First-principles data

r²SCAN run on an O vacancy near the interface of SiO2 on Si3N4 (model 2), 2.2 Å into the amorphous SiO2 from interface 1, at a site bonded to 2 Si, Fermi level at the VBM of amorphous Si3N4, against O2 molecules (remark: one site in one model; not checked against measurements) finished: formation energy of the defect with charge q = +2 = 7.02 eV, formation energy of the defect with charge q = +1 = 6.70 eV, formation energy of the defect with charge q = 0 = 6.06 eV, formation energy of the defect with charge q = -1 = 9.51 eV
HSE run on HfO2/Ge(001) interface with a nearby oxygen vacancy, 4.6 Å into the amorphous HfO2 from interface 1, the upper (001) face of Ge against HfO2, at a site bonded to 3 Hf, Fermi level at the VBM of Ge, against O2 molecules (remark: one site in one model; includes a wider rearrangement of the stack; a lower structure may be missing; not checked against measurements) finished: formation energy of the defect with charge q = +2 = 0.97 eV
rev-vdW-DF2 run on NH2* on hfac-precovered Ir(111) (1.9 hfac/nm²), 1.61 nm² cell, hfac: hexafluoroacetylacetonate (remark: this method missed its lab check on clean surfaces; the layer rearranges into a higher form than its reference, and a lower one may exist) finished: E_form using NH3 gas and H2 gas as references = -0.60 eV
RPBE//rev-vdW-DF2 run on atomic nitrogen adsorbed on ruthenium (0001) with oxygen preadsorbed at 9.8 atoms/nm², surface cell area 1.02 nm² (remark: the same calculation in rev-vdW-DF2 missed its lab check on clean surfaces) finished: E_form using NH3 gas and H2 gas as references = 1.35 eV, ΔE_ads relative to the clean surface (positive = weaker adsorption) = 1.29 eV
HSE run on arsenic on the silicon site near the Si4O5N2/silicon(001) interface, 1.6 Å into the amorphous Si4O5N2 from interface 2, at a site bonded to 1 N + 3 O, Fermi level at the VBM of Si, against grey As and Si (remark: one site in one model; includes a wider rearrangement of the stack; not checked against measurements) finished: formation energy of the defect with charge q = 0 = 4.75 eV, formation energy of the defect with charge q = -1 = 5.86 eV
HISS run on interstitial O near the interface of ZrO2/SiO2 on Si(001), 0.2 Å into the amorphous SiO2 from interface 3, the second interface of SiO2 with ZrO2, bonded to 1 O + 2 Zr at charge 0, bonded to 2 Zr at charge -2, Fermi level at the VBM of Si, against O2 molecules (remark: one site in one model; not checked against measurements) finished: formation energy of the defect with charge q = 0 = 0.92 eV
r²SCAN run on oxygen vacancy near the SiO2/GaN(1-100) interface, within amorphous SiO2 at 4.5 Å from interface 1, bonded neighbors of site: 2 Si, EF − EV(GaN) = 0, vs. molecular O2 (remark: one site in one model; not converged with the cell's size; not checked against measurements) finished: formation energy of the defect with charge q = +2 = 4.78 eV
RPBE//rev-vdW-DF2 run on Rh(100) with adsorbed RhCl(CO) (remark: the same calculation in rev-vdW-DF2 missed its lab check) finished: formation energy w.r.t. Rh(s) + CH4(g) + H2O(g) + HCl(g) + H2(g) = 0.74 eV
RPBE//rev-vdW-DF2 run on Al(CH3)2ClF adsorbed on Al/Ru-terminated RuAl(110) (remark: the same calculation in rev-vdW-DF2 missed its lab check; an adsorbate has partly split) finished: formation energy w.r.t. Al(s) + CH4(g) + HCl(g) + HF(g) + H2(g) = -1.17 eV
rev-vdW-DF2 run on CH3N(CH2)CH2CH2N(CH3)CH3 on the Al/Co-terminated (110) surface of CoAl at an initial I coverage of 2.2 atoms nm⁻², surface cell area 0.91 nm² (remark: this method missed its lab check on clean surfaces) finished: reaction energy to form it from the gases CH4, NH3 and H2 = 4.64 eV, ΔE_ads relative to the clean surface (positive = weaker adsorption) = -0.06 eV
optB88-vdW//rev-vdW-DF2 run on H adatom on Ni/Si-terminated NiSi(111) with 8.6 CO per nm² preadsorbed, surface cell area 1.16 nm² (remark: the same calculation in rev-vdW-DF2 missed its lab check on clean surfaces; the surface itself rearranges) finished: formation energy relative to H2(g) = -0.37 eV, ΔE_ads relative to the clean surface (positive = weaker adsorption) = 0.24 eV
rev-vdW-DF2 run on SiH3SiHSiH3 adsorbed on Si-terminated IrSi(011) (axes b < a < c) precovered with 7.6 Si per nm², surface cell area 1.57 nm² (remark: this method missed its lab check on clean surfaces) finished: E_form using SiH4 gas and H2 gas as references = -1.07 eV
r²SCAN run on O_i point defect near the interface of a-HfO2 on a-In2O3, 2.9 Å into the amorphous In2O3 from interface 2, bonded to 1 Hf + 2 In at charge +1, bonded to 4 In at charge -2, Fermi level at the VBM of amorphous In2O3, against O2 molecules (remark: one site in one model; not checked against measurements) finished: formation energy of the defect with charge q = +2 = -0.50 eV
optB88-vdW//rev-vdW-DF2 run on adsorbed CH2C(O)CHC on Al-terminated Ni2Al3(10-11) (remark: the same calculation in rev-vdW-DF2 missed its lab check) finished: reaction energy to form it from the gases CH4, H2O and H2 = 2.42 eV
rev-vdW-DF2 run on adsorbed CH3NH on Al-terminated NiAl(100) (remark: this method missed its lab check) finished: reaction energy to form it from the gases CH4, NH3 and H2 = -0.79 eV
HSE run on substitutional As on the Ga site near the interface of Al2O3 on cation-terminated In0.5Ga0.5As(001), 6.5 Å into the In0.5Ga0.5As from interface 1, the upper cation-terminated (001) face of In0.5Ga0.5As against Al2O3, at a site bonded to 4 As, Fermi level at the VBM of In0.5Ga0.5As, against grey As and α-Ga (remark: one site in one model; a hybrid's energy for a metal is a doubtful reference; not checked against measurements) finished: formation energy of the defect with charge q = +1 = 1.78 eV, formation energy of the defect with charge q = 0 = 2.17 eV